rutile TiO2 (space group P42/mnm), Rh on Ti's site, charge +2, spin 3/2, about C2 symmetry, nucleus: Ti with 6 O at 1.80 to 2.19 Å, 3.07 Å from the atom with the most spin, mean of 2 alike by PBEsol on HSE06 geometries (remark: hardly checked against measurements for such a metal; the ground state is unsure) -> isotropic ⁴⁷Ti hyperfine coupling a -2.14 MHz, axial ⁴⁷Ti hyperfine coupling b (A∥ = a + 2b) -0.64 MHz
polar orthorhombic hafnium oxide (space group Pca2₁), titanium-on-hafnium substitution paired with a fluorine-on-oxygen substitution, charge +2, spin 1/2, on the O site with 3 Hf at a mean 2.10 Å, about C1 symmetry, nucleus: Ti with 6 O at 1.88 to 2.10 Å and 1 F at 2.47 Å, part of the defect, 2.1 Å from the atom with the most spin by r²SCAN on HSE06 geometries (remark: transition-metal guests' couplings missed their lab check; much of the isotropic part may be the PAW potential's error; the electron may be partly the host's own; the orbital term is left out, and may be large; in a test radical the isotropic part was over 25% off the all-electron value) -> isotropic ⁴⁷Ti hyperfine coupling a 6.49 MHz